Task: estimate the optB88-vdW result for neutral V_Cr in AlCrF6 (P-31c, trigonal) (48-atom cell).
Answer: total spin magnetic moment of the cell 12 Bohr magnetons and maximum local spin moment 2.481 Bohr magnetons

Task: estimate the DFT-r2SCAN result for Sn_Nb in AlNbO5Sr (C2/c, monoclinic) (1 in 4).
Answer: unit-cell edge length a 6.878 Å, b-axis lattice constant 9.169 Å, length of lattice vector c 7.474 Å, average nearest-neighbor distance at the 6-coordinate dopant site 2.050 Å and relative change in volume per atom 1.046 %

Task: estimate the DFT-r2SCAN result for the (11-20) surface of CuGeAsS (R3m) (5.7 Å film).
Answer: surface energy 0.65 J m-2

Q: What does HISS give for Cl_Se (site 1 of 2) in La6P2Se3Sn (P-1, triclinic) (1 in 9)?
A: The average DOS within approximately ±0.4 eV of the Fermi level is 0.298 states/eV per atom.

Task: estimate the DFT-HSE06 result for a (100) film of Cd2HgTe3 (about 14 Å thick ({11-20} on the underlying hexagonal axes)).
Answer: calculated direct gap Eg,dir 1.770 eV

Task: estimate the BEEF-vdW result for neutral Ge_i in Cu2Ge (P4/nmm, tetragonal) (24-atom cell, Cu-rich) (remark: doubtful: it includes the strain energy of another functional's geometry).
Answer: energy of formation 1.70 eV

Task: estimate the EAM (force field) result for Co3Fe5NiPt (110) (P4mm, tetragonal) (5.8 Å film).
Answer: surface energy 1.92 J m-2

Task: estimate the DFT-PBEsol result for LaIr2SnSb (P4/nmm).
Answer: volume 21.3 Å3/atom